Be2Sn2SbP3 [C2]
functional: an estimate of the branch point (r2SCAN)
charge neutrality level above the VBM: -0.18 eV

ordered ZnSe₀.₇₅S₀.₂₅ [R3m]
functional: an estimate of the branch point (r2SCAN)
charge neutrality level above the VBM: 1.22 eV